Simulation summary

When a substitutional O impurity in cubic C (#227) (q = +1, 1 unpaired spin, without phonon-carrier scattering) is calculated with HSE06 (partly with r2SCAN force constants) + T-matrix and Boltzmann transport (remark: the same calculation in r2SCAN missed its lab check on dopants that give free carriers; leaves out scattering by the defect's spin or reorientation; from a small supercell, whose images affect the defect strongly), the threshold defect concentration (lowering the lattice thermal conductivity at 300 K by 10%) is 3e+18 cm⁻³ and the threshold defect concentration (lowering the lattice thermal conductivity at 300 K by 50%) is 4.6e+19 cm⁻³.
When Sn substituting for As in AlAs (-1 charge state, excluding phonon scattering by free carriers) is calculated with HSE06 (partly with r2SCAN force constants) + T-matrix and Boltzmann transport (remark: the same calculation in r2SCAN missed its lab check on dopants that give free carriers; the defect's scattering is probably a little low), the threshold defect concentration (lowering the lattice thermal conductivity at 300 K by 10%) is 4.4e+18 cm⁻³ and the threshold defect concentration (lowering the lattice thermal conductivity at 300 K by 50%) is 6.9e+19 cm⁻³.
When Pt substituting for In in bixbyite In2O3 (#206) (+1 charge state on the S6 indium site, excluding phonon scattering by free carriers) is calculated with PBEsol (partly with r2SCAN force constants) + T-matrix and Boltzmann transport (remark: the same calculation in r2SCAN missed its lab check on dopants that give free carriers; the defect's scattering is probably a little low), the threshold defect concentration (lowering the lattice thermal conductivity at 300 K by 10%) is 1.7e+20 cm⁻³.
When Cd substituting for Ga in GaAs (-1 charge state, excluding phonon scattering by free carriers) is calculated with r2SCAN + T-matrix and Boltzmann transport (remark: this method missed its lab check on dopants that give free carriers; the defect's scattering is probably a little low), the threshold defect concentration (lowering the lattice thermal conductivity at 300 K by 10%) is 9.8e+18 cm⁻³ and the threshold defect concentration (lowering the lattice thermal conductivity at 300 K by 50%) is 2.5e+20 cm⁻³.
When N substituting for O in alpha-Al2O3 (q = +5, N relaxed off-site to a vacancy–interstitial-like geometry, no electron–phonon scattering, isotropic average) is calculated with r2SCAN + T-matrix and Boltzmann transport (remark: this method missed its lab check on dopants that give free carriers; the defect's scattering is probably a little low), the threshold defect concentration (lowering the lattice thermal conductivity at 300 K by 10%) is 1.5e+19 cm⁻³ and the threshold defect concentration (lowering the lattice thermal conductivity at 300 K by 50%) is 2.3e+20 cm⁻³.
We ran r2SCAN + T-matrix and Boltzmann transport on P on O's site in ZnInGaO4 (R3m) (ordered model, (3 Ga + 1 Zn)-coordinated O site, charge -1, no free-carrier scattering, averaged over directions) (remark: this method missed its lab check on dopants that give free carriers; the defect's scattering is probably a little low; the real, disordered material conducts heat much less well) and found that its threshold defect concentration (lowering the lattice thermal conductivity at 300 K by 10%) is 1.5e+19 cm⁻³ and its threshold defect concentration (lowering the lattice thermal conductivity at 300 K by 50%) is 3.7e+20 cm⁻³.
When an interstitial N atom in zinc-blende GeSi (modeled as ordered, charge state q = -1, no phonon scattering by electrons or holes) is calculated with PBEsol (partly with r2SCAN force constants) + T-matrix and Boltzmann transport (remark: the same calculation in r2SCAN missed its lab check on dopants that give free carriers; from a small supercell, whose images affect the defect strongly; the real, disordered material conducts heat much less well), the threshold defect concentration (lowering the lattice thermal conductivity at 300 K by 10%) is 2e+18 cm⁻³ and the threshold defect concentration (lowering the lattice thermal conductivity at 300 K by 50%) is 4.1e+19 cm⁻³.
We ran r2SCAN + T-matrix and Boltzmann transport on Fe on Mg's site in MgO (Fm-3m) (charge +1, 5 unpaired electrons, no free-carrier scattering) (remark: this method missed its lab check on dopants that give free carriers; the defect's scattering is probably a little low; leaves out scattering by the defect's spin or reorientation) and found that its threshold defect concentration (lowering the lattice thermal conductivity at 300 K by 10%) is 5.7e+19 cm⁻³.
When Pt substituting for Ga in monoclinic Ga2O3 (octahedrally coordinated Ga site, q = +1, without phonon-carrier scattering, orientation-averaged) is calculated with HSE06 (partly with r2SCAN force constants) + T-matrix and Boltzmann transport (remark: the same calculation in r2SCAN missed its lab check on dopants that give free carriers; the defect's scattering is probably a little low), the threshold defect concentration (lowering the lattice thermal conductivity at 300 K by 10%) is 1.1e+20 cm⁻³.
When C substituting for O in ZnO (neutral defect with 2 unpaired electrons, directionally averaged) is calculated with PBEsol (partly with r2SCAN force constants) + T-matrix and Boltzmann transport (remark: the same calculation in r2SCAN missed its lab check; leaves out scattering by the defect's spin or reorientation; the change in the bonds probably reaches beyond the atoms calculated; from a small supercell, whose images affect the defect strongly), the threshold defect concentration (lowering the lattice thermal conductivity at 300 K by 10%) is 4e+19 cm⁻³ and the threshold defect concentration (lowering the lattice thermal conductivity at 300 K by 50%) is 5.3e+20 cm⁻³.
When S substituting for C in 4H-SiC (polytype 4H, site C_h, defect charge q = 0, directional avg.) is calculated with PBEsol (partly with r2SCAN force constants) + T-matrix and Boltzmann transport (remark: the same calculation in r2SCAN missed its lab check; from a small supercell, whose images affect the defect strongly), the threshold defect concentration (lowering the lattice thermal conductivity at 300 K by 10%) is 6.1e+18 cm⁻³ and the threshold defect concentration (lowering the lattice thermal conductivity at 300 K by 50%) is 1.1e+20 cm⁻³.
We ran r2SCAN + T-matrix and Boltzmann transport on Sb on B's site in cubic BAs (F-43m) (charge +1, 1 unpaired electron, no free-carrier scattering) (remark: this method missed its lab check on dopants that give free carriers; leaves out scattering by the defect's spin or reorientation) and found that its threshold defect concentration (lowering the lattice thermal conductivity at 300 K by 10%) is 4.6e+17 cm⁻³ and its threshold defect concentration (lowering the lattice thermal conductivity at 300 K by 50%) is 4.7e+18 cm⁻³.
When Ca on In's site in zinc-blende InP (F-43m) (charge -1, no free-carrier scattering) is calculated with r2SCAN + T-matrix and Boltzmann transport (remark: this method missed its lab check on dopants that give free carriers; the defect's scattering is probably a little low), the threshold defect concentration (lowering the lattice thermal conductivity at 300 K by 10%) is 1.7e+18 cm⁻³ and the threshold defect concentration (lowering the lattice thermal conductivity at 300 K by 50%) is 3.1e+19 cm⁻³.
We ran r2SCAN + T-matrix and Boltzmann transport on Y on Al's site in wurtzite AlN (P63mc) (neutral, averaged over directions) (remark: this method missed its lab check) and found that its threshold defect concentration (lowering the lattice thermal conductivity at 300 K by 10%) is 2.4e+18 cm⁻³ and its threshold defect concentration (lowering the lattice thermal conductivity at 300 K by 50%) is 5.1e+19 cm⁻³.
We ran PBEsol (partly with r2SCAN force constants) + T-matrix and Boltzmann transport on Be on B's site in zinc-blende BP (F-43m) (charge -1, no free-carrier scattering) (remark: the same calculation in r2SCAN missed its lab check on dopants that give free carriers) and found that its threshold defect concentration (lowering the lattice thermal conductivity at 300 K by 10%) is 1.9e+19 cm⁻³ and its threshold defect concentration (lowering the lattice thermal conductivity at 300 K by 50%) is 3.2e+20 cm⁻³.
When Ru substituting for B in cubic BN (#216) (+1 charge state, excluding phonon scattering by free carriers) is calculated with r2SCAN + T-matrix and Boltzmann transport (remark: this method missed its lab check on dopants that give free carriers; the defect's scattering is probably a little low), the threshold defect concentration (lowering the lattice thermal conductivity at 300 K by 10%) is 3.6e+18 cm⁻³ and the threshold defect concentration (lowering the lattice thermal conductivity at 300 K by 50%) is 6.6e+19 cm⁻³.